{"compound": "zinc(II) sulfide (ZnS)", "space_group": "P6₃mc", "system": "1/3[1̄21̄0](101̄0) slip, interplanar spacing 2.20 Å at the slip plane", "method": "PBEsol on r2SCAN geometries", "remark": "not checked against measurements", "unstable stacking-fault energy, relaxed only along the normal [mJ/m²]": 911}
{"compound": "Si substituting for Mo at the coincidence interface of tetragonal MoSi2(110) with β-Si3N4(0001)", "system": "1 antisite/0.53 nm², 3:1 surface-cell match, twist angle 29.9°, strain in Si₃N₄ of 3.1% and 2.8%", "method": "RPBE", "remark": "the same calculation in r2SCAN missed its lab check; an idealized interface, with no sites tried inside the Si3N4; the two sides sheared, so it depends on the coverage; the fracture surfaces are metastable", "work-of-separation change per antisite atom, Rice–Wang, MoSi₂ fracture surface (embrittling if negative) [eV]": 0.19}
{"compound": "w-aluminium nitride", "system": "aluminum–nitrogen divacancy, charge state +3, total spin 3/2, point group approx. Cs", "method": "r2SCAN on HSE06 geometries", "remark": "a state with opposed spins is lower; the ground state is unsure", "net unpaired spin on all aluminum atoms combined [electrons]": 0.02, "net unpaired spin on all nitrogen atoms combined [electrons]": 2.98}
{"compound": "the gas-phase reaction Hf(NMe2)3(NEtMe) → Hf(NHMe)(NMe2)3 + C2H4", "method": "transition-state theory on ωB97M-V//PBE0-D3(BJ)", "remark": "not checked against measurements", "log10 of the high-pressure-limit rate constant in s⁻¹ at 200 °C": -17.7, "log10 of the high-pressure-limit rate constant in s⁻¹ at 300 °C": -12.3, "log10 of the high-pressure-limit rate constant in s⁻¹ at 400 °C": -8.5}